With r2SCAN+rVV10, we obtain for Y5GeSe5 (C2/m, no. 12) an elastic constant C46 of 0.1 GPa.

With r²SCAN, we obtain for In12Sn3Bi (P4/mmm, no. 123) a width of the photon-energy range with hyperbolic dispersion of 0.00 eV and a mean imaginary dielectric constant ε₂ due to interband transitions at wavelengths of 800 to 2500 nm of 64.

With r²SCAN, we obtain for PaSc2Fe2 (Immm, no. 71) a mean Pa Bader volume of 26.1 Å3, a mean Sc Bader volume of 12.1 Å3 and a mean Fe Bader volume of 19.7 Å3.

Calculations on Sc2Cu3 (Fdd2) with r²SCAN yield an electron occupation of the 3d subshell per scandium atom of 1.9, a mean energy of the filled scandium 3d states measured from the Fermi level of -1.88 eV, an electron occupation of the 3d subshell per copper atom of 9.7 and a mean energy of the filled copper 3d states measured from the Fermi level of -3.45 eV.

Calculations on CuInSnSe4 (Imma, no. 74) with r2SCAN+rVV10 yield an energy above the convex hull of 3 meV/atom, a cohesive energy (E_coh) of 3.50 eV per atom, a theoretical density of 6.10 g/cm3 and a heat of formation with spin-orbit effects included of -0.491 eV per atom. Experiment gives CuInSnSe4 (tetragonal) a density of 5.58 g/cm³ (calculated from X-ray cell).

With r²SCAN, we obtain for Tl6Ge2O7 (P-3, no. 147) a mh* (ab plane) of 0.90 mₑ and a m*h,∥c of 16 mₑ.

With r2SCAN+rVV10, we obtain for K4Pa3PuTe8 (R-3m) an electronic density of states at the Fermi level N(EF) of 0.50 per eV per atom.

With r²SCAN, we obtain for MgGeSe2 (P-3m1, no. 164) a mh* (ab plane) of 0.91 mₑ and a m*h,∥c of 0.42 mₑ.

Calculations on Hf4Ru3Pd (Pmmm) with r²SCAN yield a mean Bader charge on hafnium atoms of 1.56 e, a mean Bader charge on ruthenium atoms of -1.61 e and a mean Bader charge on palladium atoms of -1.42 e.

Calculations on Hf5N4 (R-3m, no. 166) with r²SCAN yield a formation energy per atom of -1.68 eV per atom.

Calculations on Hf2PdCu3Al2 (P3m1, no. 156) with r²SCAN yield a Vzz(Pd) of -2.89 ×10²¹ V/m², a ηQ(Pd) of 0.00, a magnitude of CQ(Pd) of 46.1 MHz and a highest NQR transition frequency for Pd of 13.8 MHz.

With r²SCAN, we obtain for Sr2Zn4Ga3Ge (P-4m2) a theoretical density of 5.90 g/cm3.